Calculated properties

formula	symmetry	case	theory	remark	result
orthorhombic Fe6Co3Ni	Amm2, no. 38	-	r2SCAN	-	bulk elastic modulus 194 GPa
orthorhombic NbW	Amm2, no. 38	-	HSE06	doubtful	electronic density of states near the Fermi level (within about 0.2 eV) 0.677 states/eV per atom
cubic Nb2TiMo	F-43m, no. 216	on the lattice of Nb2WMo	r2SCAN	-	electronic density of states near the Fermi level (within about 0.2 eV) 1.438 states/eV per atom; average Fermi velocity 4.605 10⁵ m/s
trigonal Al4AsSb3	P3m1, no. 156	-	LDA	without LO-TO splitting	highest phonon wavenumber at q = 0 (without LO–TO splitting) 360 cm^-1